Formula & Method & Shear modulus [GPa] & Young's modulus [GPa] \\
\hline
byströmite (MgSb$_{2}$O$_{6}$) & r2SCAN & 107 & 270 \\